Computed values

compound, case, functional, remark, result
amorphous InGaZnO4 of low density (4.75 g/cm³), "In atom (neighbours O at 2.06, 2.10 and 2.26 Å; nearest metal Zn at 2.76 Å; 2.35 Å from the defect) with the most spin in its sphere at an O vacancy holding one H (charge 0; as H on metal; the missing O was bonded to 2 In and 1 Zn; nearest metals Zn at 1.7 Å, In at 2.3 Å, In at 2.4 Å, Ga at 3.2 Å and Ga at 3.7 Å)", DFT (r2SCAN), a learned potential made the glass; this form is never the stable one in HSE06, N_s↑ − N_s↓ in the atom's PAW sphere 0.149 electrons; atomic p spin population (PAW sphere) 0.071 electrons; atomic d spin population ρ_d within the PAW radius 0.009 electrons
"In-Ga-Zn oxide (amorphous, 2:1:1 metal atomic ratio)", "H atom (neighbours Zn at 1.80 Å (which has 4 O), Zn at 1.90 Å (4 O), In at 2.02 Å (5 O); nearest O at 2.21 and 2.33 Å) with the most spin in its sphere at interstitial H (charge 0; as H on metal; nearest metals Zn at 1.8 Å, Zn at 1.9 Å, In at 2.0 Å, Zn at 2.4 Å and Ga at 3.2 Å)", LAK on r²SCAN geometries, a learned potential made the glass; this form is never the stable one in HSE06, N_s↑ − N_s↓ in the atom's PAW sphere 0.191 electrons
"In-Ga-Zn oxide (amorphous, 10:1:1 metal atomic ratio)", "O atom (neighbours In at 2.14 Å (which has 6 O), Zn at 2.15 Å (5 O), In at 2.17 Å (6 O), In at 2.18 Å (4 O); 2.97 Å from the defect) at an O vacancy holding one H (charge 0; as H on metal; the missing O was bonded to 4 In; nearest metals In at 1.9 Å, In at 2.3 Å, Zn at 2.6 Å, In at 2.8 Å and In at 2.9 Å)", LAK on r²SCAN geometries, a learned potential made the glass; it may ionize in a larger cell; this form is never the stable one in HSE06, N_s↑ − N_s↓ in the atom's PAW sphere 0.005 electrons; atomic p spin population (PAW sphere) 0.061 electrons
a-InGaO (In:Ga = 1:2), "Ga atom (neighbours O at 1.82, 1.83 and 1.88 Å; nearest metal Ga at 3.03 Å; 1.87 Å from the defect) with the most spin in its sphere at an O vacancy (charge +1; the missing O was bonded to 2 In and 1 Ga; nearest metals Ga at 1.9 Å, In at 2.1 Å, In at 2.4 Å, Ga at 3.0 Å and Ga at 3.4 Å)", DFT (r2SCAN), a learned potential made the glass; this form is never the stable one in HSE06, N_s↑ − N_s↓ in the atom's PAW sphere 0.050 electrons; atomic p spin population (PAW sphere) 0.068 electrons; atomic d spin population ρ_d within the PAW radius 0.013 electrons
amorphous In-Ga-Zn oxide (In:Ga:Zn = 1:4:1), "O atom (neighbours Ga at 1.83 Å (which has 3 O), Ga at 1.86 Å (4 O), Zn at 1.98 Å (4 O); 3.03 Å from the defect) at an O vacancy holding two H (charge +1; as H2; the missing O was bonded to 3 Ga; nearest metals Ga at 1.9 Å, Ga at 2.4 Å, Ga at 2.8 Å, Ga at 3.0 Å and Ga at 3.2 Å)", LAK on r²SCAN geometries, a learned potential made the glass; this form is never the stable one in HSE06, N_s↑ − N_s↓ in the atom's PAW sphere 0.007 electrons; atomic p spin population (PAW sphere) 0.056 electrons
a-InGaO (In:Ga = 1:1), "In atom (neighbours O at 2.08, 2.13, 2.13, 2.17 and 2.26 Å; nearest metal Ga at 3.02 Å; 2.52 Å from the defect) at an O vacancy (charge +1; the missing O was bonded to 3 In and 1 Ga; nearest metals In at 2.1 Å, In at 2.2 Å, In at 2.5 Å, Ga at 3.2 Å and Ga at 3.2 Å)", LAK on r²SCAN geometries, a learned potential made the glass; this form is never the stable one in HSE06, N_s↑ − N_s↓ in the atom's PAW sphere 0.008 electrons; atomic p spin population (PAW sphere) 0.003 electrons; atomic d spin population ρ_d within the PAW radius 0.004 electrons
non-crystalline Ga₂O₃, "O atom (neighbours Ga at 1.90 Å (which has 4 O), Ga at 1.99 Å (4 O), Ga at 2.08 Å (6 O), Ga at 2.09 Å (5 O); 2.26 Å from the defect) at an O vacancy (charge +1; the missing O was bonded to 3 Ga; nearest metals Ga at 1.7 Å, Ga at 1.9 Å, Ga at 2.0 Å, Ga at 3.1 Å and Ga at 3.4 Å)", DFT (r2SCAN), a learned potential made the glass; this form is never the stable one in HSE06, N_s↑ − N_s↓ in the atom's PAW sphere 0.016 electrons; atomic p spin population (PAW sphere) 0.091 electrons
"In-Ga-Zn oxide (amorphous, 2:3:1 metal atomic ratio)", "In atom (neighbours O at 2.09, 2.13, 2.15, 2.24, 2.26 and 2.31 Å; nearest metal In at 3.25 Å; 3.88 Å from the defect) at an O vacancy (charge +1; the missing O was bonded to 1 In, 1 Ga and 1 Zn; nearest metals Ga at 1.7 Å, Zn at 2.0 Å, In at 2.1 Å, In at 3.2 Å and Zn at 3.5 Å)", DFT (r2SCAN), a learned potential made the glass; this form is never the stable one in HSE06, N_s↑ − N_s↓ in the atom's PAW sphere 0.002 electrons; atomic p spin population (PAW sphere) 0.002 electrons; atomic d spin population ρ_d within the PAW radius 0.001 electrons
"In-Ga-Zn oxide (amorphous, 1:3:2 metal atomic ratio)", "In atom (neighbours O at 2.09, 2.14, 2.16, 2.17 and 2.26 Å; nearest metal Zn at 3.03 Å; 5.8 Å from the defect) at an O vacancy holding one H (charge 0; as H on metal; the missing O was bonded to 2 Ga and 1 Zn; nearest metals Ga at 1.7 Å, Zn at 2.0 Å, Ga at 2.8 Å, Ga at 3.3 Å and Ga at 3.3 Å)", HSE06 on r²SCAN geometries, a learned potential made the glass; it may ionize in a larger cell; this form is never the stable one in HSE06, N_s↑ − N_s↓ in the atom's PAW sphere 0.002 electrons; atomic p spin population (PAW sphere) -0.001 electrons; atomic d spin population ρ_d within the PAW radius 0.000 electrons
a-GaZnO (Ga:Zn = 2:1), "O atom (neighbours Ga at 1.82 Å (which has 4 O), Ga at 1.90 Å (3 O), Ga at 1.90 Å (4 O); 2.93 Å from the defect) at an O vacancy holding one H (charge 0; as H on metal; the missing O was bonded to 3 Ga; nearest metals Ga at 1.6 Å, Ga at 1.9 Å, Ga at 2.1 Å, Ga at 3.6 Å and Ga at 3.6 Å)", LAK on r²SCAN geometries, a learned potential made the glass; this form is never the stable one in HSE06, N_s↑ − N_s↓ in the atom's PAW sphere 0.010 electrons; atomic p spin population (PAW sphere) 0.077 electrons
a-GaZnO (Ga:Zn = 1:1), "Ga atom (neighbours O at 1.80, 1.83 and 1.87 Å; nearest metal Zn at 2.65 Å; 1.49 Å from the defect) with the most spin in its sphere at an O vacancy (charge +1; the missing O was bonded to 1 Ga and 2 Zn; nearest metals Ga at 1.5 Å, Zn at 2.1 Å, Zn at 2.2 Å, Ga at 2.9 Å and Ga at 3.2 Å)", LAK on r²SCAN geometries, a learned potential made the glass; this form is never the stable one in HSE06, N_s↑ − N_s↓ in the atom's PAW sphere 0.059 electrons; atomic p spin population (PAW sphere) 0.079 electrons; atomic d spin population ρ_d within the PAW radius 0.015 electrons
amorphous In-Ga-Zn oxide (In:Ga:Zn = 2:1:2), "Zn atom (neighbours O at 1.97, 1.97, 1.98 and 2.03 Å; nearest metal Ga at 2.91 Å; 4.94 Å from the defect) at an O vacancy (charge +1; the missing O was bonded to 1 In, 1 Ga and 1 Zn; nearest metals Ga at 1.8 Å, Zn at 1.9 Å, In at 2.4 Å, Zn at 3.3 Å and Zn at 3.4 Å)", LAK on r²SCAN geometries, a learned potential made the glass; this form is never the stable one in HSE06, N_s↑ − N_s↓ in the atom's PAW sphere 0.004 electrons; atomic p spin population (PAW sphere) 0.003 electrons; atomic d spin population ρ_d within the PAW radius 0.003 electrons
"In-Ga-Zn oxide (amorphous, 1:2:1 metal atomic ratio)", "In atom (neighbours O at 2.06, 2.14, 2.15, 2.18, 2.27 and 2.43 Å; nearest metal Zn at 3.11 Å; 4.31 Å from the defect) at an O vacancy (charge +1; the missing O was bonded to 3 Ga; nearest metals Ga at 1.7 Å, Ga at 2.7 Å, Ga at 3.2 Å, Zn at 3.3 Å and Zn at 3.4 Å)", HSE06 on r²SCAN geometries, a learned potential made the glass; this form is never the stable one in HSE06, N_s↑ − N_s↓ in the atom's PAW sphere 0.002 electrons; atomic p spin population (PAW sphere) 0.000 electrons; atomic d spin population ρ_d within the PAW radius 0.000 electrons
a-GaZnO (Ga:Zn = 5:1), "Ga atom (neighbours O at 1.83, 1.87 and 1.89 Å; nearest metal Ga at 2.63 Å; 1.85 Å from the defect) with the most spin in its sphere at an O vacancy holding one H (charge 0; as H on metal; the missing O was bonded to 3 Ga; nearest metals Ga at 1.7 Å, Ga at 1.9 Å, Ga at 2.1 Å, Ga at 3.4 Å and Ga at 3.5 Å)", LAK on r²SCAN geometries, a learned potential made the glass; it may ionize in a larger cell; this form is never the stable one in HSE06, N_s↑ − N_s↓ in the atom's PAW sphere 0.085 electrons; atomic p spin population (PAW sphere) 0.070 electrons; atomic d spin population ρ_d within the PAW radius 0.010 electrons
amorphous In-Ga-Zn oxide (In:Ga:Zn = 1:3:6), "Ga atom (neighbours O at 1.82, 1.82, 1.86 and 1.90 Å; nearest metal Zn at 2.93 Å; 6.77 Å from the defect) at an O vacancy holding one H (charge 0; as H on metal; the missing O was bonded to 2 In, 1 Ga and 1 Zn; nearest metals In at 1.9 Å, Zn at 2.0 Å, Ga at 2.6 Å, In at 2.6 Å and Zn at 3.0 Å)", HSE06 on r²SCAN geometries, a learned potential made the glass; this form is never the stable one in HSE06, N_s↑ − N_s↓ in the atom's PAW sphere 0.002 electrons; atomic p spin population (PAW sphere) 0.002 electrons; atomic d spin population ρ_d within the PAW radius 0.000 electrons
amorphous Ga-Zn oxide (Ga:Zn = 1:5), "Zn atom (neighbours O at 1.94, 1.97, 1.99 and 2.16 Å; H at 1.77 Å; nearest metal Zn at 2.69 Å; 1.77 Å from the defect) at interstitial H (charge 0; as H on metal; nearest metals Zn at 1.8 Å, Zn at 1.8 Å, Zn at 2.6 Å, Zn at 2.7 Å and Zn at 3.1 Å)", LAK on r²SCAN geometries, a learned potential made the glass; the structure isn't a minimum in HSE06; this form is never the stable one in HSE06, N_s↑ − N_s↓ in the atom's PAW sphere -0.012 electrons; atomic p spin population (PAW sphere) -0.004 electrons; atomic d spin population ρ_d within the PAW radius 0.077 electrons
"In-Ga-Zn oxide (amorphous, 1:1:4 metal atomic ratio)", "In atom (neighbours O at 2.10, 2.11, 2.16, 2.24 and 2.25 Å; nearest metal Zn at 3.12 Å; 4.42 Å from the defect) at an O vacancy (charge +1; the missing O was bonded to 2 Ga and 2 Zn; nearest metals Ga at 1.8 Å, Ga at 1.9 Å, Zn at 2.5 Å, Zn at 2.7 Å and Zn at 3.3 Å)", HSE06 on r²SCAN geometries, a learned potential made the glass; it may ionize in a larger cell; this form is never the stable one in HSE06, N_s↑ − N_s↓ in the atom's PAW sphere 0.011 electrons; atomic p spin population (PAW sphere) 0.006 electrons; atomic d spin population ρ_d within the PAW radius 0.001 electrons
"In-Ga-Zn oxide (amorphous, 1:1:2 metal atomic ratio)", "O atom (neighbours Ga at 1.85 Å (which has 4 O), Ga at 1.86 Å (3 O), In at 2.13 Å (6 O); 2.84 Å from the defect) at an O vacancy (charge +1; the missing O was bonded to 1 Ga and 3 Zn; nearest metals Ga at 1.6 Å, Zn at 2.0 Å, Zn at 2.1 Å, Zn at 2.3 Å and Zn at 3.3 Å)", HSE06 on r²SCAN geometries, a learned potential made the glass; this form is never the stable one in HSE06, N_s↑ − N_s↓ in the atom's PAW sphere 0.004 electrons; atomic p spin population (PAW sphere) 0.047 electrons
a-GaZnO (Ga:Zn = 1:2), "O atom (neighbours Ga at 1.81 Å (which has 4 O), Ga at 1.88 Å (3 O), Zn at 1.93 Å (4 O); 2.65 Å from the defect) at an O vacancy (charge +1; the missing O was bonded to 2 Ga and 2 Zn; nearest metals Ga at 1.7 Å, Zn at 2.4 Å, Zn at 2.7 Å, Ga at 2.9 Å and Zn at 3.3 Å)", HSE06 on r²SCAN geometries, a learned potential made the glass; it may ionize in a larger cell; this form is never the stable one in HSE06, N_s↑ − N_s↓ in the atom's PAW sphere 0.009 electrons; atomic p spin population (PAW sphere) 0.058 electrons
"In-Ga-Zn oxide (amorphous, 5:1:6 metal atomic ratio)", "O atom (neighbours Zn at 1.98 Å (which has 5 O), In at 2.19 Å (4 O), In at 2.23 Å (6 O), In at 2.29 Å (5 O); 3.08 Å from the defect) at an O vacancy (charge +1; the missing O was bonded to 2 In and 2 Zn; nearest metals Zn at 2.0 Å, In at 2.0 Å, In at 2.1 Å, Zn at 2.2 Å and Zn at 3.1 Å)", LAK on r²SCAN geometries, a learned potential made the glass; it may ionize in a larger cell; this form is never the stable one in HSE06, N_s↑ − N_s↓ in the atom's PAW sphere 0.007 electrons; atomic p spin population (PAW sphere) 0.067 electrons
a-InZnO (In:Zn = 1:3), "In atom (neighbours O at 2.09, 2.12, 2.14, 2.19 and 2.23 Å; nearest metal Zn at 2.98 Å; 2.37 Å from the defect) at an O vacancy holding one H (charge 0; as H on metal; the missing O was bonded to 2 In and 2 Zn; nearest metals Zn at 2.0 Å, In at 2.1 Å, In at 2.4 Å, Zn at 3.0 Å and Zn at 3.1 Å)", LAK on r²SCAN geometries, a learned potential made the glass; this form is never the stable one in HSE06, N_s↑ − N_s↓ in the atom's PAW sphere -0.001 electrons; atomic p spin population (PAW sphere) -0.001 electrons; atomic d spin population ρ_d within the PAW radius 0.000 electrons
a-InZnO (In:Zn = 1:2), "Zn atom (neighbours O at 1.92, 1.94, 2.06 and 2.09 Å; H at 1.94 Å; nearest metal Zn at 2.71 Å; 1.94 Å from the defect) at interstitial H (charge 0; as H on metal; nearest metals Zn at 1.8 Å, Zn at 1.8 Å, Zn at 1.9 Å, Zn at 2.8 Å and In at 3.2 Å)", DFT (r2SCAN), a learned potential made the glass; this form is never the stable one in HSE06, N_s↑ − N_s↓ in the atom's PAW sphere -0.004 electrons; atomic p spin population (PAW sphere) 0.000 electrons; atomic d spin population ρ_d within the PAW radius 0.024 electrons
"In-Ga-Zn oxide (amorphous, 3:2:1 metal atomic ratio)", "O atom (neighbours Zn at 2.02 Å (which has 4 O), In at 2.20 Å (5 O), In at 2.26 Å (4 O), In at 2.28 Å (6 O); 2.2 Å from the defect) at an O vacancy (charge +1; the missing O was bonded to 3 In and 1 Ga; nearest metals In at 1.6 Å, Ga at 2.0 Å, In at 2.5 Å, In at 2.7 Å and Zn at 3.3 Å)", DFT (r2SCAN), a learned potential made the glass; it may ionize in a larger cell; this form is never the stable one in HSE06, N_s↑ − N_s↓ in the atom's PAW sphere 0.009 electrons; atomic p spin population (PAW sphere) 0.015 electrons
amorphous In-Zn oxide (In:Zn = 1:1), "H atom (neighbours Zn at 1.77 Å (which has 4 O), In at 1.84 Å (4 O); nearest O at 2.38 and 2.39 Å) at an O vacancy holding one H (charge 0; as H on metal; the missing O was bonded to 2 In and 2 Zn; nearest metals In at 2.0 Å, Zn at 2.1 Å, In at 2.2 Å, Zn at 2.3 Å and Zn at 3.0 Å)", DFT (r2SCAN), a learned potential made the glass; it may ionize in a larger cell; this form is never the stable one in HSE06, N_s↑ − N_s↓ in the atom's PAW sphere 0.006 electrons
"In-Ga-Zn oxide (amorphous, 2:2:1 metal atomic ratio)", "H atom (neighbours Zn at 1.66 Å (which has 4 O), Ga at 1.92 Å (4 O); nearest O at 2.10 and 2.51 Å) with the most spin in its sphere at interstitial H (charge 0; as H on metal; nearest metals Zn at 1.7 Å, Ga at 1.9 Å, In at 2.9 Å, Ga at 3.1 Å and In at 3.1 Å)", LAK on r²SCAN geometries, a learned potential made the glass; the structure isn't a minimum in HSE06; this form is never the stable one in HSE06, N_s↑ − N_s↓ in the atom's PAW sphere 0.163 electrons
"In-Ga-Zn oxide (amorphous, 4:2:3 metal atomic ratio)", "In atom (neighbours O at 2.12, 2.19, 2.19, 2.23, 2.24 and 2.47 Å; nearest metal Zn at 3.09 Å; 4.97 Å from the defect) at an O vacancy (charge +1; the missing O was bonded to 3 In and 1 Zn; nearest metals Zn at 2.0 Å, In at 2.1 Å, In at 2.6 Å, In at 3.1 Å and Zn at 3.6 Å)", LAK on r²SCAN geometries, a learned potential made the glass; it may ionize in a larger cell; this form is never the stable one in HSE06, N_s↑ − N_s↓ in the atom's PAW sphere 0.007 electrons; atomic p spin population (PAW sphere) 0.004 electrons; atomic d spin population ρ_d within the PAW radius 0.001 electrons